Simulation summary

Zn3Mg2S4Se (space group Imm2, no. 44) by MACE-MPA-0+D3(BJ) (machine-learned potential) → bulk modulus K 67 GPa